First-principles data

Ge2 Ir1 Mg1 (space group Cmcm, orthorhombic) by r2SCAN -> unscreened Drude plasma energy 4.23 eV, smallest principal Drude plasma energy ħω_p 3.72 eV, energy of the lowest plasmon mode 18.87 eV, total solar absorptance of an opaque surface 48 %, light transmittance τ_v of a 10 nm layer 25 %, bandwidth of hyperbolic dispersion 0.00 eV
L12 PdAu3 (space group Pm-3m) by r2SCAN -> unscreened Drude plasma energy 7.27 eV, energy of the lowest plasmon mode 21.41 eV, plasmonic FOM (−Re ε/Im ε) at 633 nm 0.46, total solar absorptance of an opaque surface 34 %, light transmittance τ_v of a 10 nm layer 33 %, mean interband ε″ (800–2500 nm) 10
Ca4 P1 Rh1 (space group P4/mmm, tetragonal) by r2SCAN -> unscreened Drude plasma energy 3.20 eV, smallest principal Drude plasma energy ħω_p 2.37 eV, energy of the lowest plasmon mode 1.25 eV, width of the transparent window on the high-energy side of the plasmon 0.00 eV, total solar absorptance of an opaque surface 63 %, light transmittance τ_v of a 10 nm layer 44 %
Ti4Ni2P3 (space group Amm2) by r2SCAN -> unscreened Drude plasma energy 2.04 eV, smallest principal Drude plasma energy ħω_p 1.61 eV, energy of the lowest plasmon mode 20.70 eV, total solar absorptance of an opaque surface 45 %, light transmittance τ_v of a 10 nm layer 25 %, bandwidth of hyperbolic dispersion 0.00 eV
Ir3 La4 Ni1 (space group Pmm2, orthorhombic) by r2SCAN -> unscreened Drude plasma energy 3.44 eV, smallest principal Drude plasma energy ħω_p 3.11 eV, energy of the lowest plasmon mode 10.77 eV, total solar absorptance of an opaque surface 42 %, light transmittance τ_v of a 10 nm layer 16 %, bandwidth of hyperbolic dispersion 0.00 eV
Sc4Pd5Pt4 (space group I4/m) by r2SCAN -> unscreened Drude plasma energy 3.39 eV, energy of the lowest plasmon mode 10.99 eV, total solar absorptance of an opaque surface 44 %, light transmittance τ_v of a 10 nm layer 23 %, bandwidth of hyperbolic dispersion 0.00 eV, mean interband ε″ (800–2500 nm) 32
YTaFe4 (space group F-43m) by r2SCAN -> unscreened Drude plasma energy 3.58 eV, energy of the lowest plasmon mode 17.31 eV, plasmonic FOM (−Re ε/Im ε) at 633 nm 0.02, total solar absorptance of an opaque surface 41 %, light transmittance τ_v of a 10 nm layer 18 %, mean interband ε″ (800–2500 nm) 34
Sc3Cu4Sn2Si2 (space group Immm) by r2SCAN -> unscreened Drude plasma energy 3.08 eV, smallest principal Drude plasma energy ħω_p 2.36 eV, energy of the lowest plasmon mode 15.59 eV, total solar absorptance of an opaque surface 49 %, light transmittance τ_v of a 10 nm layer 21 %, bandwidth of hyperbolic dispersion 0.00 eV
In2 Pd1 Ti1 (space group P4/mmm, tetragonal) by r2SCAN -> unscreened Drude plasma energy 3.79 eV, smallest principal Drude plasma energy ħω_p 3.55 eV, energy of the lowest plasmon mode 13.83 eV, total solar absorptance of an opaque surface 46 %, light transmittance τ_v of a 10 nm layer 31 %, bandwidth of hyperbolic dispersion 0.00 eV
Y7Ga3N2 (space group Cmmm) by r2SCAN -> unscreened Drude plasma energy 2.02 eV, smallest principal Drude plasma energy ħω_p 1.85 eV, energy of the lowest plasmon mode 8.72 eV, total solar absorptance of an opaque surface 50 %, light transmittance τ_v of a 10 nm layer 23 %, bandwidth of hyperbolic dispersion 0.00 eV
La2 Ni2 Zn1 (space group P4/mbm, tetragonal) by r2SCAN -> unscreened Drude plasma energy 3.69 eV, smallest principal Drude plasma energy ħω_p 3.53 eV, energy of the lowest plasmon mode 12.11 eV, plasmonic FOM (−Re ε/Im ε) at 633 nm 0.27, total solar absorptance of an opaque surface 36 %, light transmittance τ_v of a 10 nm layer 22 %
Y3SnSe2 (space group C2/c) by r2SCAN+rVV10 -> unscreened Drude plasma energy 3.70 eV, energy of the lowest plasmon mode 15.07 eV, total solar absorptance of an opaque surface 60 %, light transmittance τ_v of a 10 nm layer 42 %, bandwidth of hyperbolic dispersion 0.00 eV, mean interband ε″ (800–2500 nm) 6.9
Mg5 Pd3 Zn1 (space group P63/mcm, hexagonal) by r2SCAN -> unscreened Drude plasma energy 5.77 eV, smallest principal Drude plasma energy ħω_p 5.57 eV, energy of the lowest plasmon mode 11.24 eV, plasmonic FOM (−Re ε/Im ε) at 633 nm 1.6, total solar absorptance of an opaque surface 21 %, light transmittance τ_v of a 10 nm layer 35 %
Cu3Ag (space group Pmmm) by r2SCAN -> unscreened Drude plasma energy 8.67 eV, smallest principal Drude plasma energy ħω_p 8.55 eV, plasmonic FOM (−Re ε/Im ε) at 633 nm 1.7, total solar absorptance of an opaque surface 18 %, light transmittance τ_v of a 10 nm layer 44 %, bandwidth of hyperbolic dispersion 0.00 eV
Au5 Bi1 Zn1 (space group P4/mmm, tetragonal) by r2SCAN -> unscreened Drude plasma energy 5.94 eV, smallest principal Drude plasma energy ħω_p 5.66 eV, plasmonic FOM (−Re ε/Im ε) at 633 nm 1.4, total solar absorptance of an opaque surface 22 %, light transmittance τ_v of a 10 nm layer 28 %, bandwidth of hyperbolic dispersion 0.00 eV
Ca2 Mg1 O1 Y1 (space group P4/mmm, tetragonal) by r2SCAN -> unscreened Drude plasma energy 2.74 eV, smallest principal Drude plasma energy ħω_p 2.18 eV, energy of the lowest plasmon mode 8.28 eV, total solar absorptance of an opaque surface 52 %, light transmittance τ_v of a 10 nm layer 35 %, bandwidth of hyperbolic dispersion 0.00 eV